First-principles data

According to DD-RSH-CAM, the point defect Ti_i in α-Al2O3 in R-3c, #167 has a d_min(Ti–O), q = -2 of 2.12 angstrom and a d_min(Ti–O), q = -4 of 2.14 angstrom.